Calculated properties

formula & space group & functional & bulk resistivity times mean free path along the axis where the product is largest [×10⁻¹⁶ Ω m²] & degree of transport spin polarisation [%] \\
\hline
NbNiAl & Amm2 & r2SCAN & 32.3 & 11 \\